Computed values

SiO$_2$-covered Si$_3$N$_4$, Si dangling bond (backed by two N and one O) with added Br (charge 0; 0.2 Å into the amorphous SiO2 from the interface; nearest its centre are Br at 1.1 Å, Si at 1.1 Å and N at 2.2 Å) in a stack
functional: PBEsol on HSE06 geometries
remark: atoms' shifts narrowly missed their lab check; one small model of the interface
defect-induced Si 2p core-level binding-energy shift without final-state effects, for an individual atom 1.1 Å from the defect centre: 0.77 eV
defect-induced N 1s core-level binding-energy shift without final-state effects, for an individual atom 2.2 Å from the defect centre: 0.01 eV
defect-induced N 1s core-level binding-energy shift without final-state effects, for an individual atom 2.3 Å from the defect centre: 0.09 eV
defect-induced O 1s core-level binding-energy shift without final-state effects, for an individual atom 2.4 Å from the defect centre: 0.33 eV
defect-induced Si 2p core-level binding-energy shift without final-state effects, for an individual atom 2.7 Å from the defect centre: 0.08 eV
defect-induced O 1s core-level binding-energy shift without final-state effects, for an individual atom 2.9 Å from the defect centre: 0.00 eV

HfO$_2$/SiO$_2$ (IL)/Si(001), interstitial O (charge 0; 1.4 Å into the amorphous SiO2 from the Si/SiO2 interface at the channel's upper face; nearest its centre are O at 0.0 Å, Si at 1.6 Å and Si at 1.6 Å) in a stack
functional: PBEsol on HSE06 geometries
remark: atoms' shifts narrowly missed their lab check; one small model of the interface; atoms move off their sites
mean defect-induced chemical shift of the silicon 2p binding energy (initial state, 2 atoms at 1.6 Å from the defect centre): -0.14 eV
defect-induced O 1s core-level binding energy shift (initial-state approximation, single atom at 2.6 Å from the defect centre, 3rd highest in value of 3 groups there): -0.23 eV
defect-induced initial-state O 1s core-level shift averaged over 2 atoms at 2.6 Å from the defect centre, 2nd highest of the 3 groups at that distance: -0.07 eV
defect-induced O 1s XPS binding energy shift in the initial-state approximation for the one atom of the highest-valued of 3 types located 2.6 Å from the center of the defect: 0.01 eV
defect-induced O 1s core-level binding-energy shift without final-state effects, for an individual atom 2.7 Å from the defect centre: -0.01 eV
defect-induced O 1s core-level binding-energy shift without final-state effects, for an individual atom 3.3 Å from the defect centre: 0.04 eV

Hf$_{0.5}$Zr$_{0.5}$O$_2$/SiO$_2$ (IL)/Si(001), O vacancy (charge 0; 0.1 Å into the amorphous Hf0.5Zr0.5O2 from the SiO2/Hf0.5Zr0.5O2 interface nearest the channel's lower face; nearest its centre are Si at 1.3 Å, Zr at 2.0 Å and O at 2.4 Å) in a stack
functional: PBEsol on HSE06 geometries
remark: atoms' shifts narrowly missed their lab check; one small model of the interface
defect-induced Si 2p core-level binding-energy shift without final-state effects, for an individual atom 1.3 Å from the defect centre: -0.53 eV
defect-induced Zr 3d core-level binding-energy shift without final-state effects, for an individual atom 2.0 Å from the defect centre: 0.32 eV
defect-induced O 1s core-level binding-energy shift without final-state effects, for an individual atom 2.4 Å from the defect centre: -0.35 eV
defect-induced O 1s core-level binding-energy shift without final-state effects, for an individual atom 2.6 Å from the defect centre: -0.24 eV
initial-state O 1s core-level shift (CLS) in binding energy due to the defect for a single atom at 2.7 Å from its centre (lower in value of 2 inequivalent sites there): -0.31 eV
defect-induced chemical shift of the oxygen 1s binding energy (initial state, one atom, higher-valued of 2 environments at 2.7 Å from the defect centre): 0.08 eV

SiO$_2$/strained-Si$_{0.75}$Ge$_{0.25}$(001) (in-plane lattice constant of Si), O vacancy (charge 0; 1.8 Å into the amorphous SiO2 from the interface; nearest its centre are Si at 1.4 Å, Si at 1.4 Å and O at 2.4 Å) in a stack
functional: PBEsol on HSE06 geometries
remark: atoms' shifts narrowly missed their lab check; one small model of the interface; the alloy is an ordered stand-in
defect-induced Si 2p core-level binding-energy shift without final-state effects, for an individual atom 3.8 Å from the defect centre: 0.08 eV
defect-induced O 1s core-level binding-energy shift without final-state effects, for an individual atom 3.8 Å from the defect centre: 0.02 eV
defect-induced O 1s core-level binding-energy shift without final-state effects, for an individual atom 3.9 Å from the defect centre: -0.01 eV

nitrided SiO$_2$/4H-SiC(11-20), interstitial H (charge -1; 2.4 Å into the amorphous SiO2 from the interface; nearest its centre are H at 0.0 Å, Si at 1.4 Å and Si at 2.2 Å) in a stack
functional: PBEsol on HSE06 geometries
remark: atoms' shifts narrowly missed their lab check; one small model of the interface
defect-induced Si 2p core-level binding-energy shift without final-state effects, for an individual atom 1.4 Å from the defect centre: -0.88 eV
defect-induced Si 2p core-level binding-energy shift without final-state effects, for an individual atom 2.2 Å from the defect centre: -0.16 eV
initial-state O 1s core-level shift (CLS) in binding energy due to the defect for a single atom at 2.3 Å from its centre (lower in value of 2 inequivalent sites there): -0.27 eV
defect-induced chemical shift of the oxygen 1s binding energy (initial state, one atom, higher-valued of 2 environments at 2.3 Å from the defect centre): -0.18 eV
defect-induced O 1s XPS binding energy shift in the initial-state approximation, averaged over the 2 atoms forming the lower-valued of 2 sets located 2.4 Å from the center of the defect: -0.52 eV
defect-induced chemical shift of the oxygen 1s binding energy (initial state, one atom, higher-valued of 2 environments at 2.4 Å from the defect centre): -0.21 eV

HfO$_2$ with an interfacial layer of SiO$_2$ on Si$_{0.75}$Ge$_{0.25}$(001) strained to match silicon, Si dangling bond (backed by two Ge and one O) with added OH (charge 0; 0.4 Å into the amorphous SiO2 from the Si0.75Ge0.25/SiO2 interface at the channel's lower face; nearest its centre are O at 0.5 Å, H at 1.0 Å and Si at 1.3 Å) in a stack
functional: PBEsol on HSE06 geometries
remark: atoms' shifts narrowly missed their lab check; one small model of the interface; the alloy is an ordered stand-in
defect-induced Si 2p core-level binding-energy shift without final-state effects, for an individual atom 1.3 Å from the defect centre: 0.30 eV
defect-induced O 1s core-level binding-energy shift without final-state effects, for an individual atom 2.5 Å from the defect centre: 0.04 eV
defect-induced Ge 2p core-level binding-energy shift without final-state effects, for an individual atom 3.0 Å from the defect centre: -0.05 eV
defect-induced O 1s core-level binding-energy shift without final-state effects, for an individual atom 3.0 Å from the defect centre: 0.30 eV
defect-induced Ge 2p core-level binding-energy shift without final-state effects, for an individual atom 3.1 Å from the defect centre: -0.04 eV
defect-induced O 1s core-level binding-energy shift without final-state effects, for an individual atom 3.5 Å from the defect centre: 0.02 eV

SiO$_2$/Si(111) stack, O dangling bond (backed by one Si) (charge 0; spin moment 1 μB; 4.2 Å into the amorphous SiO2 from the interface; nearest its centre are O at 0.0 Å, Si at 1.6 Å and Si at 1.6 Å) in a stack
functional: PBEsol on HSE06 geometries
remark: atoms' shifts narrowly missed their lab check; one small model of the interface; atoms move off their sites; the defect has rebonded away from its first site
defect-induced Si 2p core-level binding-energy shift without final-state effects, for an individual atom 3.9 Å from the defect centre: 0.05 eV
defect-induced O 1s core-level binding-energy shift without final-state effects, for an individual atom 4.0 Å from the defect centre: 0.01 eV
defect-induced Si 2p core-level binding-energy shift without final-state effects, for an individual atom 4.0 Å from the defect centre: 0.18 eV

coherent epitaxial Si$_{0.5}$Ge$_{0.5}$ film on Si(001), Si vacancy (charge -2; 0.7 Å into the Si0.5Ge0.5 from the interface; nearest its centre are Si at 1.7 Å, Ge at 2.0 Å and Si at 2.0 Å) in a stack
functional: PBEsol on HSE06 geometries
remark: atoms' shifts narrowly missed their lab check; one small model of the interface
defect-induced Si 2p core-level binding-energy shift without final-state effects, for an individual atom 3.6 Å from the defect centre: -0.38 eV
defect-induced Ge 2p core-level binding-energy shift without final-state effects, for an individual atom 3.7 Å from the defect centre: -0.44 eV
defect-induced Si 2p XPS binding energy shift in the initial-state approximation, averaged over the 2 atoms forming the lower-valued of 2 sets located 3.8 Å from the center of the defect: -0.55 eV
defect-induced ΔE$_B$(Si 2p) (initial state, averaged over 3 atoms 3.8 Å from the defect center, higher of 2 distinct values there): -0.46 eV
defect-induced Ge 2p core-level binding-energy shift without final-state effects, for an individual atom 3.8 Å from the defect centre: -0.56 eV
mean defect-induced chemical shift of the silicon 2p binding energy (initial state, 2 atoms at 3.9 Å from the defect centre): -0.58 eV

amorphous SiO$_2$ film on a monolayer of MoS$_2$, O vacancy (charge 0; 7.6 Å into the amorphous SiO2 from the interface; nearest its centre are Si at 1.4 Å, Si at 1.4 Å and O at 2.3 Å) in a stack
functional: PBEsol on HSE06+D3(BJ) geometries
remark: atoms' shifts narrowly missed their lab check; one small model of the interface
defect-induced Si 2p core-level binding-energy shift without final-state effects, for an individual atom 3.9 Å from the defect centre: -0.04 eV
defect-induced Si 2p core-level binding-energy shift without final-state effects, for an individual atom 4.0 Å from the defect centre: -0.03 eV